Calculated properties

## GaN (space group P6_3mc, no. 186), Ge substituting for Ga at an a-type threading edge dislocation (TED), Burgers vector 1/3⟨11-20⟩, line along [0001], glide plane (1-100), core structure: 8 ring, one defect per 10.4 Å of line
r2SCAN meta-GGA results
remark: not checked against measurements
ε(+1/-1) − E_VBM,bulk at the core: 1.44 eV

## AlN (space group P6_3mc, no. 186), H interstitial at the c-screw threading dislocation, Burgers vector [0001], line along [0001], lowest core structure found, one defect per 10.0 Å of line
r2SCAN meta-GGA results
remark: not checked against measurements
ε(+1/-1) − E_VBM,bulk at the core: 2.56 eV
charge transition level ε(+1/-1) in the bulk, relative to the VBM: 2.61 eV

## SiC (space group F-43m, no. 216), N substituting for C at the C core of a 90° Shockley partial, Burgers vector 1/6⟨112⟩, line along ⟨110⟩, glide plane (111), core structure: glide set, with the double-period reconstruction, one defect per 12.3 Å of line
r2SCAN meta-GGA results
remark: not checked against measurements
ε(+1/0) − E_VBM,bulk at the core: 1.24 eV
ε(0/-1) − E_VBM,bulk at the core: 1.52 eV

## AlP (space group F-43m, no. 216), Mg substituting for Al at the Al core of a 30° Shockley partial, Burgers vector 1/6⟨112⟩, line along ⟨110⟩, glide plane (111), core structure: glide set, with its core atoms paired along the line, one defect per 15.5 Å of line
r2SCAN meta-GGA results
remark: not checked against measurements; includes the potential of a charged line, which depends on the cell
ε(+1/-1) − E_VBM,bulk at the core: 1.44 eV

## Si (space group Fd-3m), interstitial Hf at the 30° Shockley partial, Burgers vector 1/6⟨112⟩, line along ⟨110⟩, glide plane (111), core structure: glide set, with its core atoms paired along the line, one defect per 15.4 Å of line
r2SCAN meta-GGA results
remark: not checked against measurements
ε(+1/0) − E_VBM,bulk at the core: 0.44 eV
charge transition level ε(+1/0) in the bulk, relative to the VBM: 0.63 eV
charge transition level ε(0/-1) in the bulk, relative to the VBM: 0.72 eV

## AlAs (space group F-43m, no. 216), Zn_Al at the As core of the 90° Shockley partial dislocation, Burgers vector 1/6⟨112⟩, line along ⟨110⟩, glide plane (111), core structure: glide set, with the double-period reconstruction, one defect per 16.1 Å of line
r2SCAN meta-GGA results
remark: not checked against measurements
charge transition level ε(0/-1) in the bulk, relative to the VBM: 0.10 eV